Simulation summary

[RPBE on r2SCAN geometries] amorphous TiB2 with one Ti atom replaced by Ge, site-averaged (remark: not checked against measurements; a learned potential made the glass; some hops differ from the host atom's; sites were chosen for an easy hop of the host's atom): vacancy binding energy, Eb, with a neighbouring Ti vacancy (positive if attractive) = 0.20 eV
[r²SCAN] amorphous Ti35Al15N50 with one Ti atom replaced by Ge, site-averaged (remark: not checked against measurements; a learned potential made the glass; some hops don't start from their lowest state; only 2 sites gave a value; sites were chosen for an easy hop of the host's atom): vacancy binding energy, Eb, with a neighbouring Ti vacancy (positive if attractive) = 0.41 eV, activation energy offset from titanium self-diffusion by vacancy hopping (migration energy difference minus vacancy binding energy) = -0.65 eV